With DFT-PBE, we obtain for Zr$_{2}$Co$_{17}$ in R-3m an enthalpy of formation of -0.1 eV/atom.
With DFT-PBE, we obtain for CaZn2P2 in P-3m1 an enthalpy of formation of -0.7 eV/atom.